crystal & space group & case & method & remark & result \\
\hline
amorphous In-Ga-Zn oxide (In:Ga:Zn = 4:2:3) & - & In atom (bonded to 5 O; to 6 O without the defect; 3.54 Å from the defect) at an O vacancy with one H 2.8 Å away (charge -1; as H on metal; the missing O was bonded to 3 In; the metals nearest to the vacant site are In at 1.9 Å, In at 2.0 Å, In at 2.5 Å, In at 3.1 Å and In at 3.2 Å) & r²SCAN & not checked against measurements; a learned potential made the glass; metals trap two of the electrons, and in HSE06 such forms are almost never as stable as charge +1; without the cell's charged background, about 0.2 eV higher per unit of positive charge; with the core hole its sign may differ & initial-state In 1s core-level binding energy shift relative to the In average in the defect-free film -0.11 eV; initial-state In 1s core-level shift (CLS) from the same atom's binding energy in the pristine structure -0.09 eV \\
clean Si0.5Ge0.5(100) with the p(2×2) buckled-dimer reconstruction & - & one impact of a neutral 15 eV Ar atom, normal incidence, aimed 0.1 Å from the highest Si atom, along a line passing 0.10 Å from Si 0.9 Å below the top and 1.97 Å from Ge 3.1 Å below the top, slab at 0 K, depths measured down from the host's highest atom, negative above it & r2SCAN molecular dynamics & one trajectory, not a mean & total kinetic energy of the slab atoms after 294.9 fs 3.11 eV; total kinetic energy of the slab atoms after 504.6 fs 4.77 eV \\
ZnGaInO4 & P2/m & Li(Zn)-Zn(Ga) pair, Ga/Zn row ordering, +1 charge state, spin-3/2, near-C1 symmetry & PBEsol on HSE06 geometries & - & net spin magnetization summed over all Ga sites -0.03 electrons; net spin magnetization summed over all In sites -0.01 electrons; net spin magnetization summed over all Li sites -0.01 electrons; net spin magnetization summed over all O sites 2.79 electrons; net spin magnetization summed over all Zn sites 0.24 electrons \\
zircon (ZrSiO4) & - & N(O), μ_tot(q = +2) = 1 μB, μ_tot(q = +1) = 0 μB, q = +2 in a metastable atomic configuration & HSE06 + one-dimensional multiphonon theory & one charge is never the lowest (negative U); the same atoms are lower as another defect; such values missed their lab check badly, and real capture can be far faster & hole capture cross-section σ_p at 300 K via direct multiphonon emission, defect charge q = +1 before capture 2.6e-18 cm²; hole capture cross-section σ_p at 150 K via direct multiphonon emission, defect charge q = +1 before capture 2.1e-19 cm²; hole capture cross-section σ_p at 450 K via direct multiphonon emission, defect charge q = +1 before capture 7.7e-18 cm²; hole capture coefficient C_p at 300 K by direct multiphonon capture, initial charge state +1 1.5e-11 cm³/s; E_a of the hole-capture cross-section σ_p(T) around 300 K (initial charge state q = +1) 0.08 eV \\
TiZrPb2O6 & R3m & Nb(Pb), Wyckoff 3a site, 9-fold coordinated by O, mean neighbour distance 2.77 Å & r2SCAN with HSE06 band edges & a lower state may be missing; such peaks were too low in GaN & peak emission energy E_em for hole capture at charge +2 (if radiative) 1.48 eV \\
bare (-111) surface of monoclinic HfO2 & - & surface Hf atom (bonded to 6 O, and to O of the adsorbate; 1.3 Å below the adsorbate-free surface's top heavy atom) beside intact adsorbed H2O2, adsorbed at an areal density of 0.76/nm² & HSE06 ΔSCF on r2SCAN+rVV10 geometries & its lab check passed, but had no case like this; at best metastable, as a reacted form is lower; less sure for a transition metal in a compound & Hf 4f7/2 core-level shift with respect to the substrate line 0.06 eV \\
Mg-doped InSb (F-43m, 4.5×10²⁰ cm⁻³, 3.12% of In sites substituted) & - & periodic dopant array, charge state q = 0, cell fixed to the undoped r2SCAN+rVV10 lattice, no SOC & r²SCAN & the same calculation in HSE06 missed its lab check & theoretical host band gap change from the same number of free holes alone (jellium countercharge, no dopant atoms) 0.004 eV; absorption-edge upshift ΔE (undoped host + jellium, same hole concentration p) 0.407 eV; optical effective mass for the same hole doping modelled by a uniform neutralising background instead of dopants 0.377 mₑ; unscreened Drude plasma frequency of the pure host with equivalent jellium-compensated hole doping 1.28 eV \\
rutile TiO2 & - & Os(Ti), M_tot = 2 μ_B at q = +2, M_tot = 3 μ_B at q = +1 & r²SCAN & depends on the cell's size; the host also self-traps holes; such energies were too low in their lab check & vertical photoluminescence energy for hole capture at charge +1 0.20 eV; E_abs for hole photoemission to the valence band from q = +2 (vertical) 1.53 eV \\
amorphous In-Ga-Zn oxide (In:Ga:Zn = 10:1:1) & - & O atom (bonded to 2 In and 1 Zn; to 3 In and 1 Zn without the defect; 3.35 Å from the defect) at interstitial H (charge -1; as a hydroxyl; nearest metals Ga at 2.4 Å, In at 2.6 Å, In at 2.7 Å, In at 2.7 Å and In at 3.2 Å) & r²SCAN & such values missed their lab check; a learned potential made the glass; metals trap two of the electrons, and in HSE06 such forms are almost never as stable as charge +1; includes a lasting rearrangement of the glass & ¹⁷O quadrupolar coupling constant C_Q 4.81 MHz; asymmetry parameter of the nuclear quadrupole interaction 0.80 \\
gas-phase protolysis NbH3Cp2 + CH3OH → NbH3(CH3O)Cp + CpH & - & - & ωB97M-V//ωB97X-D3(BJ) & this method missed its lab check on transition metals' reaction enthalpies & Δ_rH(298 K) 96.7 kJ mol⁻¹; molar Gibbs energy change on reaction at 100 °C and a pressure of 1 bar 81.4 kJ mol⁻¹; molar Gibbs energy change on reaction at 200 °C and a pressure of 1 bar 77.9 kJ mol⁻¹; molar Gibbs energy change on reaction at 300 °C and a pressure of 1 bar 74.6 kJ mol⁻¹; molar Gibbs energy change on reaction at 400 °C and a pressure of 1 bar 71.3 kJ mol⁻¹ \\
Si substituting for Ni at the coincidence interface of Si-terminated NiSi2(111) with N-terminated TiN(111) & - & 1 antisite/0.88 nm², 7:12 surface-cell match, twist angle 10.9°, strain in TiN of -2.8% and -2.8% & RPBE & not checked against measurements; an idealized interface, with no sites tried inside the TiN & min E_seg vs. substitutional solute in bulk NiSi2 (E_seg < 0: segregation favored) -1.31 eV \\
single Zr atom adsorbed on clean orthorhombic NiSi(010) (Pnma axes, b shortest) & - & - & RPBE & the same calculation in r2SCAN+rVV10 missed its lab check on barriers; the adatom is metastable, as it's lower once it enters or rearranges the surface; it may sink or react before it hops; the thin slab distorts; the surface is metastable, as it has a lower form & E_a for hopping along the fast-diffusion direction 1.654 eV \\
cubic Y2O3 & Ia-3 & Ni(Y), charge 0, spin 1/2, on the Y site with 6 O at a mean 2.28 Å, about Ci symmetry, nucleus: O with 1 Ni at 2.00 Å and 3 Y at 2.32 to 2.37 Å, 2.0 Å from the atom with the most spin, mean of 2 alike & HSE & - & ¹⁷O A_iso -2.70 MHz; ¹⁷O anisotropic HFCC A_aniso (A∥ = A_iso + 2A_aniso) 8.69 MHz; eQV_zz/h at the ¹⁷O nucleus -6.10 MHz; nuclear quadrupole coupling asymmetry η 0.10; spin-up minus spin-down electron count in the atom's Voronoi cell -0.064 electrons; site-projected net spin of p character (PAW sphere) -0.055 electrons \\
α-cristobalite SiO2(101) with 4.9 Q³ silanols/nm² & - & Ni atom (in a molecule with no bond to the surface; bonded to 4 O) of intact adsorbed Ni(acac)2, adsorbed at an areal density of 0.61/nm² & r2SCAN on r2SCAN+rVV10 geometries & - & initial-state Bader charge of Ni (no core hole) 1.06 e; net Bader charge of the core-ionized nickel atom, core-hole charge included 1.12 e; change in adsorbate Bader electron population from the ground state to the core-hole state (overestimates electron transfer) 0.08 \\
the reaction Ir(cod)(Cp)* → Ir(cyclo[CCHCHCHCH])(cod)* + H* on Ir(211) precovered with 7.7 CO per nm² & - & 1.82 nm² cell, cod: 1,5-cyclooctadiene & optB88-vdW//rev-vdW-DF2 & the same calculation in rev-vdW-DF2 missed its lab check on clean surfaces' barriers; the saddle has no imaginary mode on a rigid slab; the barrier may be too low, as DFT didn't follow the whole path; any barrier to entering the layer is left out & apparent activation barrier, referenced to the gas-phase reactant -1.01 eV \\
amorphous Ga-Zn-O with Ga:Zn = 5:1 & - & O atom (bonded to 2 Ga and 1 Zn at 1.81 to 1.98 Å), defect-free, melt-quenched sample 5 & LAK on r2SCAN geometries & such values missed their lab check; a learned potential made the glass & ¹⁷O quadrupolar coupling constant C_Q 5.63 MHz \\